Computed values

According to r²SCAN ΔSCF, a defect pair of a Hf vacancy and Nb on the Hf site in monoclinic hafnium oxide (P21/c) (charge -3, atom: Nb with 7 O at 1.81 to 2.40 Å, part of the defect) (remark: such values missed their lab check, which had only other elements) has a ΔEB(Nb 3d) relative to Nb_Hf (q = +1) of -1.27 eV, a Nb 3d initial-state CLS vs. Nb_Hf (q = +1) of -1.41 eV and a core-hole screening contribution to the Nb 3d binding-energy shift with respect to substitutional Nb_Hf with charge +1 of 0.14 eV. According to PBEsol ΔSCF on r²SCAN geometries, a defect pair of Nb on the W site and Cl on the S site in 2H-tungsten disulfide (2H polytype, at the measured lattice, charge 0, atom: Nb with 5 S at 2.43 to 2.44 Å and 1 Cl at 2.50 Å, part of the defect) (remark: such values missed their lab check, which had only other elements) has a ΔEB(Nb 3d) relative to Nb_W (q = -1) of 0.67 eV. According to HSE06 ΔSCF on r²SCAN geometries, a defect pair of O on the Se site and Nb on the W site in 2H-tungsten diselenide (2H polytype, at the measured lattice, charge -1, atom: Nb with 1 O at 2.11 Å and 5 Se at 2.56 to 2.58 Å, part of the defect) (remark: such values missed their lab check, which had only other elements) has a ΔEB(Nb 3d) relative to Nb_W (q = -1) of 0.28 eV. According to HSE06 ΔSCF on r²SCAN geometries, a defect pair of O on the S site and Nb on the Mo site in 2H-molybdenum disulfide (P63/mmc) (2H polytype, at the measured lattice, charge -1, atom: Nb with 1 O at 2.08 Å and 5 S at 2.44 to 2.45 Å, part of the defect) (remark: such values missed their lab check, which had only other elements) has a ΔEB(Nb 3d) relative to Nb_Mo (q = -1) of 0.26 eV.